{"formula": "amorphous GaZnO_x (Ga/Zn = 2/1)", "case": "O atom (of a hydroxyl; neighbours Ga at 1.94 Å (which has 5 O), Ga at 2.01 Å (5 O); H at 0.983 Å; 0.98 Å from the defect) at interstitial H (charge +1; as a hydroxyl; nearest metals Ga at 2.4 Å, Ga at 2.5 Å, Zn at 2.8 Å, Zn at 2.9 Å and Zn at 3.3 Å), broadening = 1 eV, energy calibrated to expt. ZnO peak", "xc": "r2SCAN with half a core hole", "remark": "such values missed their lab check; a learned potential made the glass; includes a lasting rearrangement of the glass", "onset energy of the oxygen K-edge NEXAFS spectrum at the 0.25 Mb level [eV]": 534.20, "E_centroid (O K-edge XAS, 528–548 eV) [eV]": 540.23, "O K-edge absorption peak energy (single peak) [eV]": 538.2}
{"formula": "bare Cu(110) substrate", "case": "ordered monolayer of the amine C6H7N (R-NH2 → RNH2*, R = phenyl), 1-molecule cell, 3.72 molecules/nm²", "xc": "optB88-vdW on rev-vdW-DF2 geometries", "remark": "this kind of calculation missed its lab check; such changes were mostly too negative; noisy by about 0.05 eV; a thicker slab binds a little more weakly", "overlayer-induced change in work function ΔW [eV]": -1.63}
{"formula": "α-quartz SiO₂(0001) with 9.7 geminal silanols per nm² plus 2.8 HCl per nm²", "case": "one impact of a neutral 25 eV Ar atom, incidence along the normal, b = 1.83 Å to H at height 1.2 Å above the top and b = 1.46 Å to H at height 0.7 Å above the top, aimed 0.1 Å from the highest Si atom, slab at 0 K, depths referenced to the host's highest atom, positive below, negative above", "xc": "r2SCAN molecular dynamics", "remark": "the total energy wasn't well conserved; one trajectory, not a mean", "increase in potential energy at t = 38.7 fs [eV]": 8.00, "increase in potential energy at t = 48.8 fs [eV]": 9.04, "increase in potential energy at t = 72.2 fs [eV]": 11.71, "increase in potential energy at t = 123.5 fs [eV]": 14.41, "increase in potential energy at t = 199.5 fs [eV]": 12.37, "increase in potential energy at t = 250.7 fs [eV]": 11.66}
{"formula": "4H-SiC", "case": "B-vacancy pair (B_{C}–Vac_{Si}), on the hexagonal site of Si and the quasi-cubic site of C, magnetic moment 1 μB at charge +2 and 0 μB at charge +1, metastable configuration at charge +1", "xc": "DD-r2SCAN", "remark": "it has rearranged away from the named sites; a lower state was found; one charge is never the lowest (negative U); the same atoms are lower as another defect; such values missed their lab check", "vertical luminescence energy for conduction-band electron capture, initial defect charge +2 [eV]": 1.60, "vertical optical transition energy for electron ionization at q = +1 [eV]": 2.32, "vertical PL energy, valence band hole captured by the defect at q = +1 [eV]": 1.18, "vertical optical transition energy for hole ionization at q = +2 [eV]": 1.90}
{"formula": "amorphous In-Ga oxide (In:Ga = 1:1)", "case": "Ga atom (bonded to 4 O; 3.17 Å from the defect) at an O vacancy (charge +2; the missing O was bonded to 2 In and 2 Ga; nearest metals Ga at 2.0 Å, Ga at 2.1 Å, In at 2.4 Å, In at 2.5 Å and Ga at 3.2 Å)", "xc": "r²SCAN", "remark": "not checked against measurements; a learned potential made the glass; without the cell's charged background, about 0.2 eV higher per unit of positive charge; with the core hole its sign may differ", "ΔE_B(Ga 1s, initial state) with respect to the pristine-film Ga average [eV]": -0.16, "initial-state ΔBE(Ga 1s) vs. the same atom without the defect [eV]": 0.06}
{"formula": "CHCC on the Al-precovered (15.6 atoms nm⁻²), Al/Ir-terminated IrAl(110) surface", "case": "slab area 1.02 × 10⁻¹⁴ cm² per cell", "xc": "rev-vdW-DF2", "remark": "the surface itself rearranges", "Bader net charge Q_ads [e]": -2.30, "change in work function due to adsorption [eV]": -0.16, "harmonic ν_max of the adsorbate [cm⁻¹]": 3108}
{"formula": "Al–O bond cleavage in AlF₂(H₂O)-OAl(OH)₂(H₂O) (a cluster model of Al₂O₃) by OH⁻ in aqueous solution", "case": "with 3 extra water molecules treated explicitly, 1 mol L⁻¹ etchant, via hydrolysis", "xc": "PBE0-D3(BJ)/SMD//B3LYP-D4", "remark": "this method missed its lab check; the metal has fewer neighbors than in many solids, so may react far more easily than its film; the metal may hold too few waters; ωB97M-V's barriers on metals are below measured ones; forms with a further bridge, which can be much lower, were left out", "activation free energy at 25 °C (largest rise from the reactants or any earlier minimum) [kJ mol⁻¹]": 10.5, "lg(k/s⁻¹) per bond from Eyring theory at 25 °C and c(etchant) = 1 mol/L": 11.0}
{"formula": "α-Al2O3", "sg": "R-3c", "case": "N on O's site next to Y on Al's site, charge 0, spin 1/2, about C1 symmetry, nucleus: N with 3 Al at 1.88 to 1.99 Å and 1 Y at 2.31 Å, part of the defect and with the most spin", "xc": "HSE06", "p contribution to the site's PAW-sphere spin magnetisation [electrons]": 0.533}
{"formula": "bilayer of GaSe-type Ga2SSe (Se-Ga-Ga-S from the bottom) on SnS2 in AbC BaaB stacking", "case": "stacking listed bottom to top, anions in uppercase, layers strained to a common in-plane lattice constant", "xc": "rev-vdW-DF2", "remark": "not checked against measurements; sensitive to the choice of valence shells", "energy relative to AbC AccA stacking [meV per unit cell]": 8.72, "interlayer distance between facing atomic planes [Å]": 3.121}
{"formula": "reaction Ni(CH₂CHCH₂)₂(gas) + 4 SiH₄(gas) ⟶ NiSi₂(solid) + 2 SiH₃CH₂CHCH₂(gas) + 5 H₂(gas)", "xc": "CCSD(T) with measured sublimation enthalpies and rev-vdW-DF2's formation energy of the solid", "heat of reaction at 298 K (ΔH) [eV]": -2.70}
{"formula": "layer of adsorbed dimethylacetamidinate ligands on the Al-terminated (101̄1) facet of Ni₂Al₃", "case": "1.93 nm² cell, Me-amd: N,N'-dimethylacetamidinate", "xc": "r2SCAN+rVV10//rev-vdW-DF2", "remark": "not checked against measurements", "average formation energy per adsorbate at a coverage of 3.6 nm⁻², relative to gas-phase CH₄, NH₃ and H₂ [eV]": 2.86}
{"formula": "SiHF₃ on the Co/Si-terminated (110) surface of CoSi₂", "xc": "optB88-vdW//rev-vdW-DF2", "remark": "the same calculation in rev-vdW-DF2 missed its lab check on binding energies", "harmonic free energy of adsorption at 10 Pa and 200 °C [eV]": 0.81, "harmonic free energy of adsorption at 10 Pa and 300 °C [eV]": 1.02, "harmonic free energy of adsorption at 10 Pa and 400 °C [eV]": 1.23}
{"formula": "CdS", "sg": "F4̄3m, no. 216", "case": "under (111)[112̄] shear, all other stress components relaxed", "xc": "r²SCAN", "volumetric strain at a shear strain of 21% [%]": -2.0, "volumetric strain at a shear strain of 24.5% [%]": -2.8, "volumetric strain at a shear strain of 28% [%]": -3.6, "volumetric strain at a shear strain of 31.5% [%]": -4.6, "volumetric strain at a shear strain of 35% [%]": -5.6, "volumetric strain at a shear strain of 38.5% [%]": -6.7}
{"formula": "Au substituted at the Cu position in non-crystalline Cu₅₀Zr₅₀", "case": "averaged over sites", "xc": "RPBE on r2SCAN geometries", "remark": "not checked against measurements; a learned potential made the glass; some hops end in hardly any well; sites were chosen for an easy hop of the host's atom", "E_m (hop into adjacent Cu vacancy) [eV]": 0.77}
{"formula": "Mo(CO)₆ adsorbed on OH/H₂O-terminated GaN(0001), 3 OH and 1 H₂O per 4 top Ga atoms", "case": "molecular adsorbate, areal density 0.95 nm⁻²", "xc": "r2SCAN+rVV10", "remark": "not checked against measurements; the slab has an unscreened polarization field; the surface is metastable, as it has a lower form", "binding energy to the surface (negative if bound) [eV]": -0.44}
{"formula": "gaseous Ni(CO)3", "case": "name: tricarbonylnickel", "xc": "G0W0@ωB97X-D3(BJ)//ωB97X-D3(BJ)", "remark": "not checked against measurements", "binding energy of occupied level 7, counted from the highest, with levels of like energy grouped [eV]": 19.2, "binding energy of occupied level 8, counted from the highest, with levels of like energy grouped [eV]": 19.4, "binding energy of occupied level 9, counted from the highest, with levels of like energy grouped [eV]": 35.2}
{"formula": "reaction Ru(C2H5)Cp(CO)* → Ru(C2H5)(Cp)* + CO* on Ru(10-15)", "xc": "harmonic transition-state theory on rev-vdW-DF2", "remark": "this method missed its lab check on barriers; an adsorbate's ring lies on the surface, and has nearly left its metal", "log10 k_fwd (s⁻¹) at 200 °C": 11.8, "log10 k_fwd (s⁻¹) at 300 °C": 12.0, "log10 k_fwd (s⁻¹) at 400 °C": 12.2, "common logarithm of the rate constant of the back reaction in s⁻¹ per site, at 300 °C and unit coverages": 10.9}
{"formula": "diffusion of the pair of substitutional S and a vacancy on Ni sites along the coincidence interface of NiAl(110) with Ru(0001)", "case": "8:15 surface cells in registry, relative rotation 30°, ruthenium strained by -0.2% and -2.2%", "xc": "r²SCAN", "remark": "this method missed its lab check; an idealized interface; a path might leave an antisite behind; a lower path may exist", "E_m along [001] [eV]": 3.63}
{"formula": "zinc blende AlN with Li on 2.08% of the cation sites and Hf on 4.17% of the cation sites", "case": "stress-free, one quasi-random Al45Hf2LiN48 cell", "xc": "HSE06 on r2SCAN+rVV10 geometries", "remark": "not checked against measurements", "energy relative to the wurtzite phase [meV per formula unit]": 67.0}
{"formula": "lone Mg ad-atom on Pt(111)", "xc": "transition-state theory on RPBE with r2SCAN+rVV10's prefactor", "remark": "the same calculation in r2SCAN+rVV10 missed its lab check on barriers", "adatom hop rate per path along the easy diffusion direction at 25 °C [s⁻¹]": 2.6e+10, "adatom hop rate per path along the easy diffusion direction at 100 °C [s⁻¹]": 6.9e+10}
{"formula": "α-Ga2O3 (R-3c) with Ge on 1.56% of the Ga sites (6.5×10²⁰ cm⁻³)", "case": "periodic array of neutral dopants, at the undoped r2SCAN lattice, no spin-orbit coupling", "xc": "LAK on r2SCAN geometries", "remark": "not checked against measurements", "ε_F − ε_c for rigid undoped-host bands at matched electron concentration [eV]": 0.864, "g(E_F) of the undoped host in the rigid-band model at equal electron concentration [per eV per cm³]": 1.3e+21}
{"formula": "gas-phase oxidative addition CuCp + CH4 → CuH(CH3)Cp", "xc": "r2SCAN-D4//ωB97X-D3(BJ)", "remark": "the same calculation in ωB97M-V missed its lab check on transition metals' reaction enthalpies; a species has a lower, rearranged form; a species is a high-lying triplet, not what would really form", "298 K reaction enthalpy [kJ mol⁻¹]": 161.1}
{"formula": "the aqueous equilibrium [Zr(C2H3O2)2(OH)2(H2O)] ⇌ [Zr(C2H3O2)2(OH)3]⁻ + H⁺", "case": "ligand, in any protonation state: acetate", "xc": "PBE0-D3(BJ)/SMD//B3LYP-D4 with 12 explicit outer waters", "remark": "the same calculation in ωB97M-V/SMD missed its lab check; the method's mean absolute error on like measurements is 2.2 log units", "acid dissociation constant (pKa) at 25 °C": 4.2}
{"formula": "adsorbate-free Co(0001)", "case": "surface Co atom (bonded to 9 Co, and to Si of the adsorbate; 0.1 Å below the adsorbate-free surface's top heavy atom; one of 3 alike) beside reacted SiBr4 (split into BrSi (on Co) and 3 × Br (on Co)), adsorption density 1.19 nm⁻²", "xc": "r2SCAN+rVV10", "remark": "other products may be lower", "shortest Co–Co bond length [Å]": 2.35, "d_max(Co–Co) [Å]": 2.63, "length of the Co-Si bond to the adsorbed species [Å]": 2.17}